Within r2SCAN meta-GGA, carbon on the oxygen site with added hydrogen near the interface of a-Al2O3 on a-InGa3Zn2O8 (5.9 Å deep in a-InGa3Zn2O8, measured from interface 1) (remark: one site in one model; a metastable level in HSE06; the glass itself may hold the carrier; the same calculation in HSE06 missed its lab check) is found to have an ε(+2/+1) − E_VBM, a-InGa3Zn2O8 of 1.50 eV.